DFT results

PBEsol on HSE06 geometries gives substitutional aluminum adjacent to the oxygen interstitial in elemental silicon-I (charge 0, spin 1/2, about Cs symmetry, nucleus: Si with 4 Si at 2.31 to 2.36 Å, 2.31 Å from the atom with the most spin) (remark: this charge is never the stable one; probably depends on the cell's size; sensitive to the k-mesh) a spin density integrated over the atom's Voronoi cell of 0.025 electrons. r2SCAN on HSE06 geometries predicts that chlorine incorporated on the carbon sublattice adjacent to a carbon vacancy defect in 4H-carborundum (4H polytype, charge +2, spin 1/2, on the quasi-cubic site of C and the quasi-cubic site of C, about C1 symmetry, nucleus: C with 4 Si at 1.88 to 2.01 Å, 4.62 Å from the atom with the most spin) has a spin density integrated over the atom's Voronoi cell of 0.057 electrons.